Computed values

Q: What does PBE0-D3(BJ)/SMD//B3LYP-D4 give for the aqueous cleavage of the Si-N bond of Si(CH3)2(NH2)-NHSiH3 (a cluster model of SiCN) by H3PO4 with H3O⁺ (3 further explicit waters, etchant at 1 mol/L, its parts already together, associative path) (remark: this method missed its lab check)?
A: The G_rel of the reactant complex (RC) at 25 °C, with the infinitely separated reactants set to zero is -42.9 kJ/mol, the Gibbs free energy of the first intermediate (adduct) relative to the separated reactants at 25 °C is -33.2 kJ/mol, the G(TS2) − G(separated reactants) for H transfer at 25 °C is -28.5 kJ/mol, the ΔG(IM2) relative to isolated reactants (adduct, T = 25 °C) is -60.0 kJ/mol, the free energy at 25 °C of the third activated complex (cleavage of the Si-N bond) with the separated reactants taken as zero is -50.3 kJ/mol and the ΔG_PC relative to isolated reactants (T = 25 °C) is -86.7 kJ/mol.